* monoclinic Ba2LaNbO6 (space group #12), +2% biaxial strain in the (100) plane, other dimensions held: DFT (PBE) mean distance to the nearest neighbour 2.224 Å, shortest distance from Ba to its first shell of neighbours 2.802 Å, longest distance from Ba to its first shell of neighbours 2.903 Å
* hexagonal Zr2Fe3Ga (space group #194), +2.4% biaxial strain in the (10-10) plane, other dimensions held: DFT (PBEsol) mean distance to the nearest neighbour 2.593 Å, shortest distance from Fe to its first shell of neighbours 2.400 Å, longest distance from Fe to its first shell of neighbours 2.961 Å
* rhombohedral MgZnO2 (space group #160), +2.4% biaxial strain in the (0001) plane, other dimensions held: DFT (PBEsol) mean distance to the nearest neighbour 1.996 Å, shortest distance from Mg to its first shell of neighbours 2.002 Å, longest distance from Mg to its first shell of neighbours 2.002 Å
* TaCuBr2F (space group P2/m), on the lattice of VCuBr2F: DFT (r2SCAN) mean distance to the nearest neighbour 2.369 Å, mean distance from the Ta site to its 2 nearest neighbours 2.011 Å
* monoclinic In4AlGaAs2Sb4 (space group #8), +1% biaxial strain in the (010) plane, other dimensions held: DFT (PBEsol) mean distance to the nearest neighbour 2.630 Å, shortest distance from Al to its first shell of neighbours 2.565 Å, longest distance from Al to its first shell of neighbours 2.677 Å
* monoclinic VSn3S8 (space group #10), +1.5% uniaxial strain along [100], other dimensions held: PBE+D3(BJ) mean distance to the nearest neighbour 2.495 Å, shortest distance from S to its first shell of neighbours 2.376 Å, longest distance from S to its first shell of neighbours 2.619 Å
* orthorhombic W2CoAg (space group #47), on the lattice of Ru2CoAg: DFT (PBE) mean distance to the nearest neighbour 2.588 Å, mean distance from the W site to its 11 nearest neighbours 2.676 Å
* rhombohedral Sn4Ge3Si3 (space group #160), +5.4% shear strain between [11-20] and [0001]: DFT (PBEsol) mean distance to the nearest neighbour 2.520 Å, shortest distance from Si to its first shell of neighbours 2.349 Å, longest distance from Si to its first shell of neighbours 2.591 Å